a-InGaO (In:Ga = 1:2), O atom (of those within 4 Å) whose 1s level changes most at an O vacancy holding one H (charge +1)
functional: LAK on r²SCAN geometries
remark: such values missed their lab check; a learned potential made the glass; some sites include a lasting rearrangement of the glass
mean magnitude of the ¹⁷O quadrupolar coupling constant C_Q over 6 sites: 5.12 MHz
minimum magnitude of the ¹⁷O quadrupolar coupling constant C_Q over 6 sites: 3.17 MHz
largest absolute ¹⁷O quadrupole coupling constant C_Q among 6 sites: 6.39 MHz
standard deviation (1σ) of the magnitude of the ¹⁷O quadrupolar coupling constant C_Q over 6 sites: 1.12 MHz

amorphous InGaZnO4 with a low mass density of 4.75 g cm⁻³, In atom (neighbours O at 2.05, 2.15, 2.15, 2.17 and 2.18 Å; nearest metal Ga at 3.07 Å; 3.03 Å from the defect) at an O vacancy holding one H (charge 0; as H on metal; the missing O was bonded to 2 In, 1 Ga and 1 Zn; nearest metals Zn at 2.0 Å, Ga at 2.2 Å, In at 2.6 Å, In at 2.9 Å and Ga at 3.2 Å)
functional: HSE06 on r²SCAN geometries
remark: a learned potential made the glass; this form is never the stable one in HSE06
atomic s spin population ρs in the PAW sphere: 0.002 electrons
p component of the local spin magnetization in the PAW sphere: -0.001 electrons
d-projected spin population within the atomic PAW sphere: 0.000 electrons

zinc-blende Ge0.5Si0.5, La on the Ge site
functional: HSE06
remark: not checked against measurements
max. stable charge state q: 1 e
lowest stable charge state: -1 e

non-crystalline In–Ga–Zn oxide with [In]:[Ga]:[Zn] = 2:1:2, O atom (bonded to 3 In and 1 Zn; 3.01 Å from the defect) at interstitial H (charge +1; as a hydroxyl; nearest metals In at 2.6 Å, Zn at 2.7 Å, In at 2.7 Å, In at 2.7 Å and In at 2.8 Å)
functional: LAK on r²SCAN geometries
remark: such values missed their lab check; a learned potential made the glass
¹⁷O quadrupolar coupling constant C_Q: -2.13 MHz

a-HfO2/a-InGaZnO4 stack, interstitial H (charge +1; 1.7 Å into the amorphous HfO2 from the interface; nearest its centre are H at 0.0 Å, O at 1.0 Å and O at 1.7 Å) in a stack
functional: PBEsol on HSE06 geometries
remark: atoms' shifts narrowly missed their lab check; one small model of the interface
initial-state contribution to the defect-induced O 1s binding-energy shift of an atom 1.0 Å from the defect's center: 0.90 eV
initial-state contribution to the defect-induced O 1s binding-energy shift of an atom 1.7 Å from the defect's center: 0.52 eV
initial-state contribution to the defect-induced O 1s binding-energy shift of an atom 2.6 Å from the defect's center: 0.08 eV
initial-state contribution to the defect-induced Hf 4f binding-energy shift of an atom 2.6 Å from the defect's center: 0.28 eV
initial-state contribution to the defect-induced Zn 2p binding-energy shift of an atom 2.8 Å from the defect's center: 0.22 eV
initial-state contribution to the defect-induced Zn 2p binding-energy shift of an atom 2.9 Å from the defect's center: 0.37 eV

α-quartz SiO2 (No. 154), P on the O site, charge 0, spin 1/2, about C1 symmetry, nucleus: O with 2 Si at 1.61 Å, 2.97 Å from the atom with the most spin
functional: PBEsol on HSE06 geometries
isotropic ¹⁷O HFCC: -10.2 MHz
¹⁷O axial hyperfine parameter b with A∥ = a + 2b: -2.52 MHz
CQ(¹⁷O): -5.27 MHz
integrated spin magnetization in the atom's Voronoi volume: 0.022 electrons

decomposition of surface-bound Ru(cyclo-C(CH2CH2)CHCHCHCHCH)(CH2CHCHCH2) to adsorbed Ru(CH2CHCHCH2) and adsorbed cyclo-C(CH2CH2)CHCHCHCHCH on ruthenium (10-15)
functional: harmonic transition-state theory on rev-vdW-DF2
remark: this method missed its lab check on barriers; the barrier may be too low, as DFT didn't follow the whole path
common logarithm of the rate constant of the back reaction in s⁻¹ per site, at 300 °C and unit coverages: 6.6

gaseous CrOBr2, name: dibromooxochromium
functional: ωB97M-V without VV10//ωB97X-D3(BJ)
remark: not checked against measurements
mean static electronic polarizability ⟨α⟩: 11.9 Å3

the gas-phase ion-pair formation e⁻ + TaCl3(OEt) → TaCl2(OEt)⁺ + Cl⁻ + e⁻
functional: B2GP-PLYP-D3(BJ)//ωB97X-D3(BJ)
remark: not checked against measurements
thermochemical threshold at 0 K: 7.50 eV

Hf0.5Zr0.5O2 (orthorhombic, (100) orientation) on SiO2 (amorphous), Si atom (bonded to 3 O at 1.54 to 1.55 Å; 2.2 Å from the defect's centre; 3.4 Å into the amorphous SiO2 from the interface) at an O vacancy (charge +2; 3.3 Å into the amorphous SiO2 from the interface) in a stack
functional: HSE06
remark: one small model of the interface; the alloy is an ordered stand-in
ground-state Si partial charge from intrinsic atomic orbitals: 1.94 e

alpha-Al2O3 (No. 167), La on the Al site, neutral, La relaxed off the site, 1e20 defects/cm³, averaged over directions
functional: r²SCAN + T-matrix and Boltzmann transport
remark: this method missed its lab check; may not be converged in the phonon mesh
lattice thermal conductivity at 300 K with a boundary scattering length of 20 nm: 10.3 W/m-K
lattice thermal conductivity at 300 K with a boundary scattering length of 100 nm: 15.4 W/m-K
lattice thermal conductivity at 300 K with a boundary scattering length of 1000 nm: 21.6 W/m-K

monoclinic P21/c HfO2 with 18.8% cation-site Lu doping and 4.69% of O sites vacant for charge compensation, stress-free, one quasi-random Hf26Lu6O61 cell
functional: r²SCAN+rVV10
Born effective charge Z* of Lu (average): 3.79 e
Born effective charge Z* of Hf (average): 5.03 e
Born effective charge Z* of O (average): -2.52 e

otherwise H-terminated Si(001)-(2×1), reaction Si3H8(g) → Si3H7* + H* (dissociative adsorption) at the two atoms of one dimer (bare Si and bare Si), 2.36 nm² cell
functional: HSE06-D3(BJ)//r²SCAN+rVV10
remark: its k-points omit Γ, so the gap may be too wide
theoretical E_LUMO − E_HOMO of the thin slab before the step (surface states counted): 1.56 eV
top of the slab's occupied states referenced to vacuum before the step: -5.34 eV
E_LUMO of the slab vs. vacuum (before the step): -3.78 eV
theoretical thin-slab band gap with surface states for the activated complex: 2.00 eV
theoretical HOMO–LUMO gap of the thin slab with adsorbed reaction products (including surface states): 2.41 eV

the gas-phase dissociative electron attachment e⁻ + CoCp → Co + Cp⁻
functional: ωB97M-V//ωB97X-D3(BJ)
remark: not checked against measurements; unsure, as CCSD(T) disagrees
thermochemical threshold at 0 K: 1.29 eV

fcc Cu(110) with 12.9 nm⁻² of O, randomly deposited and then annealed, mean of 2 samples, 108 Å² surface cell
functional: r²SCAN + Boltzmann transport
remark: this method missed its lab check; some of the deposited atoms didn't stay; a lower electronic state was found but not used
diffuse scattering fraction 1 - p (0 for specular scattering): 0.590
current-direction-averaged slope of film resistivity versus inverse thickness per surface, thick-film limit: 7.76 μΩ cm nm
thickness-normalised excess resistivity Δρ·d for one surface of a thick film, current in the [1-10] direction: 7.53 μΩ cm nm
thickness-normalised excess resistivity Δρ·d for one surface of a thick film, current in the [001] direction: 8.00 μΩ cm nm

a free-standing (101) film of 5 cation layers cut from rutile (P42/mnm) TiO2, bare
functional: r²SCAN+rVV10
remark: not checked against measurements
surface excess stress parallel to the cell edge of length 4.58 Å (positive values indicate tension): 0.41 N/m
surface stress f⊥ (perpendicular to the 4.58 Å cell edge, positive for tension): 0.29 N/m
absolute value of the shear surface stress τxy with x parallel to the 4.58 Å lattice vector: 0.06 N/m

HfZrO4 (Pc), F on O's site next to a vacancy of Hf, polar orthorhombic phase, Hf and Zr in alternate (001) planes, charge -3, on the O site with 2 Hf at 2.04 to 2.13 Å and 1 Zr at 2.17 Å
functional: r²SCAN
remark: such values missed their lab check
initial-state ΔEB(O 1s) w.r.t. perfect crystal (one atom at r = 3.1 Å from defect center, 2nd highest value of 3 site types at this r): -0.41 eV
O 1s binding energy shift from the defect-free crystal in the initial-state approximation, for one atom 3.1 Å from the defect centre (highest value of 3 site types at this distance): -0.31 eV
initial-state ΔBE(O 1s) vs. defect-free crystal (single atom at r = 3.3 Å from defect center): -0.37 eV
initial-state O 1s core-level binding-energy shift relative to the perfect crystal (single atom 3.4 Å from the defect center, lower value of the 2 inequivalent sites at that distance): -1.02 eV
O 1s BE(defective) − BE(pristine), initial state only, single atom, higher-valued of 2 kinds of site at 3.4 Å from the defect centre: -0.39 eV
initial-state ΔBE(O 1s) vs. defect-free crystal (single atom at r = 3.5 Å from defect center): -0.36 eV

ordered Ga0.125Al0.875N (No. 8), Ta on the Al site, an ordered alloy, on the 4b site with 4 N neighbours at a mean 1.89 Å
functional: DD-RSH-CAM
max. stable charge state q: 2 e

*CH3CHCH3 → *CH3CCH3 + *H over W(110)
functional: r²SCAN+rVV10//rev-vdW-DF2
remark: not checked against measurements
reaction energy E_rxn, non-interacting separate adsorbates: -0.70 eV

gas-phase reaction [ZnCl(OMe)]2 → 2 ZnCl(OMe)
functional: ωB97M(2)//PBE0-D3(BJ)
remark: not checked against measurements
ΔH_298K of dissociation: 191.5 kJ mol⁻¹

m-HfO2(010) with TiN(001) top and bottom electrodes and 3.7 additional O atoms per nm², Hf atom (bonded to 5 O at 1.97 to 2.29 Å and 1 F at 2.10 Å; bonded to the added F; 3.0 Å into the monoclinic HfO2(010) from the electrode's outer plane) at interstitial F (2.6 Å into the monoclinic HfO2(010) from the electrode's outer plane) in a stack
functional: PBEsol ΔSCF on r²SCAN geometries
remark: atoms' shifts narrowly missed their lab check; one small model of the interface; includes a wider rearrangement of the stack; the shift's zero is unsure by a few tenths of an eV; the frozen core made Hf's shifts 21% too large in test molecules
Hf 4f binding energy minus its mean over atoms 3 to 5.5 Å from the metal in monoclinic HfO2(010) without the defect: -0.02 eV
Hf 4f core-level shift in the initial-state approximation, referenced to the average over sites 3–5.5 Å from the metal in defect-free m-HfO2(010): 0.02 eV
final-state relaxation contribution to the Hf 4f binding energy shift relative to the average for atoms 3 to 5.5 Å from the metal in pristine monoclinic HfO2(010): -0.04 eV

a free-standing (101) film of 8 cation layers cut from non-polar orthorhombic (Pbcn) HfO2, indexed on a 4.9 × 5.7 × 5.2 Å cell, with 3 H2O taken up on each face per 41 Å² cell
functional: r²SCAN+rVV10
remark: not checked against measurements
energy above the monoclinic bulk (space group P21/c), with H2O referenced to the free molecule at 0 K: 100.0 meV per cation
ΔE_bulk of the parent phase relative to the m-phase (P21/c): 120.4 meV per cation

dissociation of adsorbed RuO4 into adsorbed RuO3 and O on the Ru-covered, Al-terminated RuAl(100) surface (22.3 Ru nm⁻²), 1.07 nm² cell
functional: harmonic transition-state theory on optB88-vdW//rev-vdW-DF2
remark: the same calculation in rev-vdW-DF2 missed its lab check on clean surfaces' barriers; the program warned about an electronic state; it may split as it lands; the surface itself rearranges; the layer rearranges into a lower form than its reference; the layer is metastable; may be too fast, as any rise to the separated fragments isn't counted
base-10 logarithm of the forward reaction rate constant in s⁻¹ at 200 °C: 3.2
base-10 logarithm of the forward reaction rate constant in s⁻¹ at 300 °C: 5.0
base-10 logarithm of the forward reaction rate constant in s⁻¹ at 400 °C: 6.3

an isolated pair of neutral Si and Te atoms, lowest electronic state found, relative to the separate atoms
functional: scalar-relativistic Hartree-Fock
remark: not checked against measurements
interaction energy ΔE_int at 0.6 Å: 815.2 eV
interaction energy ΔE_int at 0.7 Å: 500.0 eV
interaction energy ΔE_int at 0.8 Å: 306.3 eV
interaction energy ΔE_int at 0.9 Å: 193.1 eV
interaction energy ΔE_int at 1 Å: 126.5 eV
interaction energy ΔE_int at 1.1 Å: 85.39 eV